First-principles data

Off-center substitutional S at the Al site in Al (aluminum) (Fm-3m) was studied in r²SCAN + defect scattering theory, where its dρ_0/dc (c → 0) equals 4.65 μΩ cm per at.%. peracetic acid oxidation of the Ge–Ge bond of the Ge model cluster Ge(GeH3)F2–GeH3 in water (3 additional explicit water molecules, 1 M etchant, stepwise oxidation) was studied in PBE0-D3(BJ)/SMD//B3LYP-D4 (remark: this method missed its lab check), where its ΔG of the reactant complex vs. separated reactants (25 °C) equals 25.0 kJ mol⁻¹, its free energy of the adduct intermediate relative to the isolated reactants at 25 °C equals 43.5 kJ mol⁻¹, its ΔG(TS2) vs. separated reactants (Ge–O forming, Ge–Ge and O–O breaking, 25 °C) equals 96.1 kJ mol⁻¹ and its G(product complex) − G(separated reactants) at 25 °C equals -343.2 kJ mol⁻¹. Within r²SCAN ΔSCF on r²SCAN+rVV10 geometries, an O atom (in C8H14HfNO; bonded to C and Hf; accepting an H bond from O) of the adsorbed product of the step O-Hf(C5H5)(NMe2)2* + MeOH → O-Hf(C5H5)(NMe2)(OMe)* + HNMe2 (earlier: HfCp(NMe2)3 binds at O-H and loses NMe2 as HNMe2) on α-cristobalite SiO2 (101) with silanol number αOH = 4.9 nm⁻² (single silanols) (coverage = 0.61/nm2) (remark: its lab check passed, but had no case like this; the product may have lower forms) is found to have a binding energy Eb of the oxygen 1s level with respect to the vacuum level of the surface without adsorbates (calibrated to one measured line) of 537.28 eV, an O 1s relative binding energy (substrate line set to zero) of -0.69 eV, an initial-state O 1s chemical shift referenced to the substrate signal of -0.08 eV and a core-hole screening contribution to the O 1s BE shift relative to the substrate signal of -0.61 eV. Within HSE06 hybrid DFT, As on S's site in free-standing monolayer 1T-ZrS2 (remark: such values missed their lab check) is found to have a charge-state transition level (2+/+) referenced to the VBM of 0.68 eV, a charge-state transition level (2+/+) under the CBM of 1.38 eV, a (+2/+1) transition level referenced to vacuum of -6.43 eV, a charge-state transition level (+/−) referenced to the VBM of 0.99 eV, a charge-state transition level (+/−) under the CBM of 1.06 eV and a (+1/-1) transition level referenced to vacuum of -6.12 eV. Within GGA-PBEsol, MoSi2 (I4/mmm) (C11b structure, under a constant hydrostatic pressure of 8 GPa, in shear on (110) along [1-11], other stresses relaxed, stress and strain counted from the hydrostatic state) is found to have a true shear stress τ at γ = 21% of 31.3 GPa, a true shear stress τ at γ = 24.5% of 32.4 GPa, a true shear stress τ at γ = 28% of 32.0 GPa and a true shear stress τ at γ = 31.5% of 28.8 GPa. Ru2B3 (P63/mmc) was studied in HSE06 hybrid DFT (remark: not checked against measurements), where its Sharvin conductance per unit area through the (0001) plane equals 0.351 ×10¹⁵ S/m², its Sharvin conductance per unit area through the (10-10) plane equals 0.508 ×10¹⁵ S/m², its Sharvin conductance per unit area through the (11-20) plane equals 0.539 ×10¹⁵ S/m², its Sharvin conductance per unit area through the (10-11) plane equals 0.521 ×10¹⁵ S/m² and its orientation-averaged ballistic conductance per unit area equals 0.510 ×10¹⁵ S/m². a free pair of neutral gallium and tantalum atoms (lowest state found, head-on (180° c.m. scattering), c.m. energies) was studied in scalar-relativistic PBE0 (remark: not checked against measurements; lacks spin-orbit coupling, which matters here), where its minimum approach distance at an energy of 1 eV equals 1.976 Å, its minimum approach distance at an energy of 3 eV equals 1.853 Å, its minimum approach distance at an energy of 10 eV equals 1.631 Å, its minimum approach distance at an energy of 30 eV equals 1.386 Å and its minimum approach distance at an energy of 100 eV equals 1.113 Å. The etch step (*Si)2(*SiCl)GeCl + HCl(g) → (*Si)2GeCl2 + *SiHCl (HCl breaking the Ge-Si dimer bond; Ge in place of the reacting Si atom) on Si(100)(2×1)-Cl, one Cl atop each dimer atom (1.18 nm² surface cell) was studied in HSE06-D3(BJ)//r²SCAN+rVV10 (remark: r2SCAN+rVV10 missed its lab check on barriers; a lower path may exist), where its activation barrier relative to the adsorbed state equals 2.07 eV, its transition-state energy vs. reactants at infinite separation equals 1.87 eV and its backward reaction barrier equals 1.59 eV. a free pair of neutral sodium and tungsten atoms (lowest state found, head-on (180° c.m. scattering), c.m. energies) was studied in scalar-relativistic CCSD(T) (remark: not checked against measurements; lacks spin-orbit coupling, which matters here), where its minimum approach distance at an energy of 30 eV equals 1.281 Å and its minimum approach distance at an energy of 100 eV equals 0.986 Å. Within HSE06 on r²SCAN geometries, a Ga atom (bonded to 5 O and 1 H; to 5 O without the defect; 1.84 Å from the defect) at an O vacancy holding two H (charge 0; as two H on metals; the missing O was bonded to 1 In, 1 Ga and 1 Zn; nearest metals Ga at 1.8 Å, Zn at 2.2 Å, In at 2.3 Å, Zn at 2.8 Å and Ga at 3.6 Å) in amorphous-phase InGaZnO4 (remark: such values missed their lab check; a learned potential made the glass; includes a lasting rearrangement of the glass) is found to have a gallium-71 quadrupolar coupling C_Q of -11.5 MHz. Within r²SCAN+rVV10, an unsupported 8-cation-layer (110) slab cleaved from ferroelectric o-HfO2 (Pca21) (polar axis [001], H2O-covered surfaces (3 H2O/36 Å² each)) (remark: not checked against measurements) is found to have an interlayer separation Δz between cation planes 1 and 2 (plane 1 at the surface, two-face average) of 1.606 Å, an interlayer separation Δz between cation planes 2 and 3 (plane 1 at the surface, two-face average) of 2.020 Å, an interlayer separation Δz between cation planes 3 and 4 (plane 1 at the surface, two-face average) of 1.595 Å and an interlayer separation Δz between cation planes 4 and 5 (plane 1 at the surface, two-face average) of 2.031 Å. Within r²SCAN ΔSCF on r²SCAN+rVV10 geometries, a surface Al atom (bonded to 6 Ni and 4 Al, and to Zn of the adsorbate; level with the adsorbate-free surface's top heavy atom; one of 2 alike) beside intact adsorbed ZnMe2 on bare NiAl(110) surface (coverage = 1.08/nm2) (remark: its lab check passed, but had no case like this; its calibration, in a metal, may not carry over; at best metastable, as a reacted form is lower) is found to have an EB(Al 2p3/2) (EF = 0, calibrated to one experimental line) of 72.39 eV.